Computed values

DFT (r2SCAN) gives Mg$_2$OS (0 0 1) (space group Pmmn, No. 59) (MgS termination above O) an unoccupied surface-state depth (E$_c$ − E$_{ss}$) of 0.54 eV and a mean in-plane tensile surface stress of 2.4 N/m.
DFT (r2SCAN) gives a (0 1 0)-oriented surface of Ca$_3$MnN$_3$ (calcium manganese nitride) (space group Cmcm, No. 63) (Ca termination above 2 Ca) (remark: The ionisation energy lies outside the usual range, so it may be wrong) an unoccupied surface-state depth (E$_c$ − E$_{ss}$) of 0.15 eV and a mean in-plane tensile surface stress of 1.3 N/m.